| crystal | system | functional | remark | nuclear quadrupole coupling constant C_Q of ¹⁷O [MHz] |
|---|---|---|---|---|
| low-density a-InGaZnO4 (ρ = 4.75 g/cm³) | O atom (bonded to 2 In and 1 Ga; 3.77 Å from the defect) at an O vacancy holding one H (charge -1; as H on metal; the missing O was bonded to 2 In and 1 Zn; nearest metals Zn at 1.8 Å, In at 2.3 Å, In at 2.3 Å, Ga at 3.2 Å and Ga at 3.7 Å) | LAK on r²SCAN geometries | such values missed their lab check; a learned potential made the glass; metals trap two of the electrons, and in HSE06 such forms are almost never as stable as charge +1 | 4.45 |